Computed values

crystal  space group  functional  lattice vibrational free energy at 50 K [meV atom⁻¹]  lattice vibrational free energy at 100 K [meV atom⁻¹]  lattice vibrational free energy at 200 K [meV atom⁻¹]  lattice vibrational free energy at 298 K [meV atom⁻¹]  lattice vibrational free energy at 600 K [meV atom⁻¹]  lattice vibrational free energy at 1000 K [meV atom⁻¹]
orthorhombic Cr2S2IBr  Pmm2  r2SCAN+rVV10  37  33  16  -11  -137  -362
orthorhombic GaAlS3  Cmc21  r2SCAN+rVV10  47  45  33  12  -93  -291
suredaite (PbSnS3)  -  r2SCAN+rVV10  32  27  7  -24  -162  -404
Cs3Y2Br9  R-3c  r2SCAN+rVV10  14  4  -31  -78  -267  -577
rhombohedral Sr2Hf7O16  R-3  DFT (r2SCAN)  64  62  53  36  -53  -227
monoclinic AgGe2AsSe6  C2/c  r2SCAN+rVV10  24  18  -8  -45  -202  -470
trigonal InHfTaO6  P-31c  DFT (r2SCAN)  67  65  55  39  -49  -219
orthorhombic Ba3NbAs3O  Pnma  r2SCAN+rVV10  29  23  -1  -36  -186  -443
tetragonal TiSnO4  I41md  DFT (r2SCAN)  70  69  62  47  -32  -193
Na3BiO4  P2/c  DFT (r2SCAN)  53  51  40  21  -77  -265
tetragonal Ag2InGaTe4  I-4  r2SCAN+rVV10  18  10  -21  -63  -237  -528
hexagonal CrNb4S8  P63/mmc  DFT (r2SCAN)  50  48  38  19  -78  -266